Calculated properties

According to LDA, zinc-blende silver(I) iodide (initial structure: zinc blende) has an energy relative to wurtzite of -0.04 meV atom⁻¹. According to PET-OMAD-S (machine-learned potential), WC-type niobium mononitride has an energy relative to wurtzite of -471.3 meV atom⁻¹. According to PBEsol, BN [Fm-3m] has an energy relative to wurtzite of 1665 meV atom⁻¹. At the PBE level, AlN [Fm-3m] shows an energy relative to wurtzite of 172.1 meV atom⁻¹. According to r2SCAN+D3(BJ), B1 cadmium(II) sulfide has an energy relative to wurtzite of 47.59 meV atom⁻¹. According to PW91, gallium(III) phosphide [P6<sub>3</sub>/mmc] (remark: doubtful: it includes the strain energy of another functional's geometry) has an energy relative to wurtzite of 450.5 meV atom⁻¹. According to PET-OMat-S (machine-learned potential), indium(III) antimonide [P6<sub>3</sub>/mmc] has an energy relative to wurtzite of 163.7 meV atom⁻¹. According to PBEsol, magnesia (remark: doubtful: it includes the strain energy of another functional's geometry) has an energy relative to wurtzite of -116.2 meV atom⁻¹. According to PBE, gallium(III) nitride [P6<sub>3</sub>/mmc] (remark: doubtful: it includes the strain energy of another functional's geometry) has an energy relative to wurtzite of 490.5 meV atom⁻¹. At the LDA level, ZnO [P63/mmc] shows an energy relative to wurtzite of 369.8 meV atom⁻¹. At the PBE level, cubic indium(III) nitride shows an energy relative to wurtzite of 9.48 meV atom⁻¹. According to GFN1-xTB (tight binding), boron monophosphide [P-6m2] (initialized in the P-6m2 phase) has an energy relative to wurtzite of 498.5 meV atom⁻¹.